At the rev-vdW-DF2 on r2SCAN+rVV10 geometries level, the reaction Si-OH + HBr → Si-Br + H2O of one molecule with one Si-OH bond in OH-containing amorphous SiO2 (OH/Si molar ratio 1/6, cell composition Si36O75H6) (at a representative 1.61 Å Si–O bond, with the attacked Si coordinated by 4 O, and the leaving O by 1 H and 1 Si at 125° to that bond) (remark: not checked against measurements; the glass is a bond-switching model) shows a reactant complex energy with respect to the isolated molecule and the empty glass of -0.32 eV.
At the r2SCAN ΔSCF on r2SCAN+rVV10 geometries level, a surface Hf atom (bonded to 6 O, and to Cl of the adsorbate; 1.1 Å below the adsorbate-free surface's top heavy atom; one of 2 alike) beside intact adsorbed SiCl4 on clean (001) face of HfO2 in the monoclinic phase (surface concentration Γ = 0.95 nm⁻²) (remark: its lab check passed, but had no case like this; the surface is metastable, as it has a lower form; at best metastable, as a reacted form is lower; less sure for a transition metal in a compound) shows a binding energy offset of the hafnium 4f7/2 photoemission peak from the substrate's own peak of 0.17 eV, a Hf 4f7/2 initial-state shift vs. the substrate line of 0.07 eV and a final-state contribution to the Hf 4f7/2 core-level shift relative to the substrate peak of 0.10 eV.
According to r2SCAN ΔSCF on r2SCAN+rVV10 geometries, an S atom (in C2H5S; bonded to C, and to Si of the surface) of reacted EtSH (split into C2H5S (on Si) and H (on Si)) on bare Si(111), with adatoms and rest atoms (2×2) (coverage 0.65 per nm²) (remark: its lab check passed, but had no case like this; the real surface's full reconstruction is left out; other products may be lower) has a BE(S 2p3/2) relative to E_vac of the surface prior to adsorption (single-line experimental calibration) of 166.76 eV.
At the r2SCAN+rVV10//rev-vdW-DF2 level, Rh(acac)(CO)2(ads) → Rh(CO)2(ads) + acac(ads) on Rh(211) at a precoverage of 11.2 B nm⁻² (1.78 nm² cell, acac: acetylacetonate) (remark: the same calculation in rev-vdW-DF2 missed its lab check on clean surfaces' barriers; the surface itself rearranges; no saddle, and the path may rise further; the slab's lower magnetic state isn't used) shows an activation energy along the proposed path, from the adsorbed reactant of 0.76 eV.
According to r2SCAN ΔSCF, the O vacancy paired with N replacing O in rhombohedral perovskite lanthanum aluminum oxide (charge -1, atom: O with 2 Al at 1.88 to 1.92 Å and 4 La at 2.52 to 2.81 Å, 2.7 Å from the defect) (remark: such values missed their lab check) has a binding-energy shift of the O 1s photoemission peak from its position in the defect-free material of -0.23 eV, an O 1s BE shift due to initial-state effects, relative to the perfect lattice of -0.21 eV and a final-state contribution to the O 1s core-level shift relative to the perfect crystal of -0.02 eV.
At the r2SCAN+rVV10 on rescaled r2SCAN geometries level, P at an interstitial site in titanium trialuminide (TiAl3) (space group No. 139) (minimum-energy P site, neighbors: 5 Al and 4 Ti, Al dislodged from host lattice sites, PH3 precursor giving off H2) (remark: not checked against measurements) shows a solution energy without ZPE correction of 1.27 eV and a dissolution energy with r2SCAN zero-point correction of 1.09 eV.
At the PBEsol ΔSCF on r2SCAN+rVV10 geometries level, a C atom (in C3NiO3; bonded to O and Ni; one of 3 alike) of the adsorbed product of the step Ni(CO)4 → Ni(CO)3* + CO on (101)-oriented α-cristobalite SiO2 with a single-silanol surface concentration of 4.9 × 10¹⁴ cm⁻² (surface concentration Γ = 0.61 nm⁻²) (remark: not checked against measurements; the product may have lower forms; less sure, as electrons probably drifted into a level that the hole pulls down) shows a C 1s binding energy shift relative to C bonded to O and Ni in gas-phase Ni(CO)4 of -1.14 eV.
According to PBE0-D3(BJ)//ωB97X-D3(BJ), the exchange reaction HfH(CH3O)3(g) + SiH4(g) → HfH2(CH3O)2(g) + SiH3OCH3(g) (remark: not checked against measurements; the saddle lies below the separated products) has an enthalpy of activation at 298 K (singlet pathway, from separated reactants) of 43.3 kJ/mol.
At the PBEsol ΔSCF on r2SCAN geometries level, As on Ge's site next to a vacancy of O in rutile GeO2 (space group P42/mnm) (charge -1, atom: Ge with 5 O at 1.91 to 1.96 Å, 1.8 Å from the defect) (remark: such values missed their lab check) shows a binding-energy shift of the Ge 2p photoemission peak from its position in the defect-free material of -1.19 eV.
According to r²SCAN, interstitial Cu at the perfect screw dislocation in InP (space group F-43m) (Burgers vector 1/2⟨110⟩, line along ⟨110⟩, core structure: glide set, reconstructed with a double period, one defect per 16.7 Å of line) (remark: not checked against measurements) has a Fermi level above the bulk VBM at which the defect at the core changes between charge states +1 and -1 of 0.82 eV.
At the ωB97M-V//PBE0-D3(BJ) level, the gas-phase reaction [Ti(CF3)4]2 → 2 Ti(CF3)4 (remark: not checked against measurements; the functionals disagree widely; a species has a lower, rearranged form) shows a ΔG (700 K, 1 bar) of 28 kJ/mol.
According to r2SCAN on HSE06 geometries, Mo replacing Al in alpha-aluminium oxide (charge +2, spin 1/2, about C1 symmetry, nucleus: Al with 6 O at 1.80 to 2.06 Å, 2.89 Å from the atom with the most spin) has a quadrupole coupling constant CQ(²⁷Al) of -3.13 MHz and a Voronoi spin population of the atom of 0.005 electrons.
According to ωB97M-V/SMD//B3LYP-D4, the aqueous oxidation of the Si-P bond of SiH2(OH)-PH2 (a cluster model of phosphorus-doped silicon) by H2SO5 (3 additional explicit water molecules, 1 M preassociated etchant, stepwise oxidation) (remark: this method missed its lab check) has a ΔG of the product complex vs. separated reactants (25 °C) of -412.9 kJ/mol.
According to r2SCAN+rVV10, the reaction Te-O + NH3 → Te-NH2 + H-O of one molecule with one Te-O bond in amorphous TeO2 (at one 1.95 Å bond picked for a low transition state, with the attacked Te bonded to 4 O, and the leaving O to 2 Te at an angle of 134° to the bond) (remark: this method missed its lab check on reaction energies; a learned potential made the glass; other bonds change too) has an overall reaction energy from the free gas molecule and guest-free glass to the product (negative if downhill) of 0.12 eV.
According to RPBE//r2SCAN+rVV10, the ligand transfer F* + Hhfac → hfac* + HF, which hands hfac to the added Al atom (originally bonded to 5 F) on (01-12) face of α-AlF3 after addition of one AlF3 formula unit (1.92 nm^2 surface supercell) (remark: not checked against measurements) has an adsorption energy of the unreacted molecule (negative = exothermic) of -0.26 eV, an E(adsorbed products) − E(separated reactants) of 1.78 eV and a reaction energy from the separated reactants to the separated products, in the surface's lowest form found of 0.69 eV.
At the ωB97M-V//ωB97X-D3(BJ) level, the gas-phase dissociative ionization e⁻ + CrO2(OH)(OtBu) → CrO2(OH) + OtBu⁺ (rearranged) + 2 e⁻ (remark: not checked against measurements; the double hybrid and the other functionals disagree) shows a 0 K thermochemical threshold energy of 8.74 eV.